Computed values

We ran r²SCAN on a (001)-oriented surface of Ca4PtCu3 (Pmm2) (remark: on the first side of (001), with the saddle 1.30 eV below the gas) and found that its barrier to splitting gaseous CO2 in r2SCAN is 0.00 eV.
We ran r²SCAN on the (100) surface of Pd4Cu3Si (I4/mmm) (remark: on (100), nearest to Pd and Si) and found that its barrier to splitting gaseous CO2 in r2SCAN is 0.676 eV and its energy of CO2's fragments side by side in r2SCAN is -0.45 eV.
We ran r²SCAN on a (001)-oriented surface of CaNiN (P42/mmc) (remark: on (001), with the saddle 0.36 eV below the gas) and found that its barrier to splitting gaseous CO2 in r2SCAN is 0.00 eV.
When a (001)-oriented surface of LiCu3Si (Cmcm) is calculated with r²SCAN (remark: on (001), C next to Cu, O to Li and Si), the barrier to splitting gaseous CO2 in r2SCAN is 0.205 eV.
We ran r²SCAN on the (011) surface of HfZnAl (Imma) (remark: on the Hf side of (011), with the saddle 2.35 eV below the gas) and found that its barrier to splitting gaseous CO2 in r2SCAN is 0.00 eV.
We ran r²SCAN on the (11-20) surface of NiAs-type NiTe (P63/mmc) (remark: on (11−20), next to Ni) and found that its barrier to splitting gaseous CO2 in r2SCAN is 1.925 eV, its barrier to splitting adsorbed CO2 in r2SCAN is 2.00 eV, its transition-state energy for splitting CO2 in r2SCAN is 1.92 eV and its energy of CO2's fragments side by side in r2SCAN is 1.28 eV.
When a (301)-oriented surface of Cu8Si (I4/mmm) is calculated with r²SCAN (remark: on (301), C next to Cu, O to Si), the barrier to splitting gaseous CO2 in r2SCAN is 1.082 eV.
We ran r²SCAN on a (10-12)-oriented surface of CePdAs (P63/mmc) (remark: on (10−12), with the saddle 0.87 eV below the gas) and found that its barrier to splitting gaseous CO2 in r2SCAN is 0.00 eV.
We ran r²SCAN on a (0001)-oriented surface of MnCo7 (P-6m2) (remark: on the MnCo3 side of (0001), nearest to Mn) and found that its barrier to splitting gaseous CO2 in r2SCAN is 0.045 eV.
We ran r²SCAN on a (112)-oriented surface of CuAu-ordered InGaSb2 (remark: on (112), C nearest to Sb, O to Ga and Sb) and found that its barrier to splitting gaseous CO2 in r2SCAN is 1.888 eV.
We ran r²SCAN on a (011)-oriented surface of RhSi (Pnma) (remark: on (011), nearest to Si) and found that its barrier to splitting gaseous CO2 in r2SCAN is 0.24 eV.